Simulation summary

PBE0-D3(BJ)/SMD//B3LYP-D4 with 12 explicit outer waters predicts that the ligand exchange reaction [Zr(OH)$_2$(H$_2$O)$_6$]²⁺ + NH$_3$ → [Zr(NH$_3$)(OH)$_2$(H$_2$O)$_5$]²⁺ + H$_2$O in water (remark: not checked against measurements, and ωB97M-V/SMD's mean absolute error on binding constants is 1.8 log units) has a log K value for the reaction at 25 °C of 0.7.

RPBE//rev-vdW-DF2 gives CH$_2$N* → CH$_2$* + N* on the Si-terminated C54-TiSi$_2$(111) surface (remark: not checked against measurements) a reaction energy relative to isolated adsorbed species, without coadsorbate interactions of -0.56 eV.

ωB97X-D3(BJ) predicts that gaseous GaOF⁺ (doublet, cation of: fluorooxogallium) has a net Hirshfeld charge on the Ga atom of 1.20 e, a net Hirshfeld charge on the O atom of -0.05 e, a net Hirshfeld charge on the F atom of -0.15 e, a Hirshfeld spin population on the Ga atom of 0.05, a Hirshfeld spin population on the O atom of 0.96 and a Hirshfeld spin population on the F atom of 0.00.

ωB97M-V//PBE0-D3(BJ) predicts that the gas-phase reaction AuMe3(PMe3) + HF → AuMe2F(PMe3) + CH4 (remark: not checked against measurements) has a ΔH$_{rxn}$ at 298 K of -64.8 kJ/mol, a Gibbs free energy change of the reaction at 298 K and 1 bar of -65 kJ/mol, a Gibbs free energy change of the reaction at 500 K and 1 bar of -65 kJ/mol and a Gibbs free energy change of the reaction at 700 K and 1 bar of -63 kJ/mol.